First-principles data

Formula  Symmetry  Case  observed  Method  Remark  Valence band maximum below the vacuum level [eV]
YScN2 (001) surface  I41/amd  slab thickness = 13.9 Å  -  TASK  -  2.83
TiSn2S6  R-3  ultrathin sheet, 1L  -  r2SCAN+D3(BJ)  -  7.05
Cd3S2Te (10-10) surface  P63mc  slab thickness = 3.7 Å  -  HISS  -  5.82
CsInBr3 (10-10) surface  R-3  slab thickness = 7.0 Å  -  r²SCAN  -  5.23
Cs2InBiI6  R-3  (10-10) surface, 10.2 Å film  -  r2SCAN+D3(BJ)  -  5.21
InGaNAs  R3m  (11-20) surface, 3.7 Å film  -  r2SCAN+D3(BJ)  -  5.48
SrCa5Se6  C2/m  (010) surface, 12.6 Å film  -  r2SCAN+D3(BJ)  -  4.61
K2NaNbSe4 (100) surface  I-42m  slab thickness = 4.0 Å  -  HSE06  -  6.14
Pt4S3Se5  Pm  ultrathin sheet, 1L  -  HSE12s  doubtful  6.31
Rb2LiIrH6 (11-20) surface  P-3m1  slab thickness = 8.9 Å  -  HSEsol+SOC  -  4.71
GeSi2 (110) surface  I41/amd  H-passivated thin film, t = 12.4 Å  -  HSE12s  -  5.24
Li9BiSb2  Immm  (001) surface, 6.9 Å film  -  WC  -  3.89
TlGeI3 (010) surface  Pnma  slab thickness = 4.3 Å  -  r²SCAN  -  6.21
Ba2AuSb  -  thin (110)-oriented layer, ~12 Å thick, indexed on the ordered crystal's axes, outermost Sb replaced by P  -  r²SCAN  -  2.93
Ca2NH (11-20) surface  R-3m  slab thickness = 10.6 Å  -  r²SCAN  -  2.94
WMoSeTe3  Pmn21  ultrathin sheet, 1L  -  HSEsol  doubtful  5.42
YBr3  -  V_Y⁰ center in a sheet, 32 atoms/cell  -  HSE06  -  7.98
Ba2AuO2I (11-20) surface  R-3m  slab thickness = 8.7 Å  -  revTPSS  -  3.75
AgHS  Aem2  ultrathin sheet, 1L  -  HISS  -  6.41
HgS (001) surface  P42/mnm  slab thickness = 12.5 Å  HgS (phase not stated): ionisation energy 5.9 eV (photoelectric threshold)  LDA  -  5.75
CdI2-type CoBr2  -  ultrathin sheet, 1L  -  rVV10  -  6.19
Be4CdTe5 (100) surface  I-4m2  slab thickness = 8.1 Å  -  HSE06  -  5.32
MgCd2Te3 (010) surface  Cc  slab thickness = 13.7 Å  -  PBEsol  -  5.43
Sr2InNbO6  P21/c  (010) surface, 11.5 Å film  -  HSE06  -  6.69